First-principles data

DFT-r2SCAN predicts that cubic SnBaO<sub>3</sub> (space group Pm-3m) (remark: doubtful: it includes the strain energy of another functional's geometry) has a formation energy of -2.50 eV/atom.
LAK gives PbCaF<sub>4</sub> (space group P4/nmm) (remark: doubtful: it includes the strain energy of another functional's geometry) a formation energy of -3.37 eV/atom.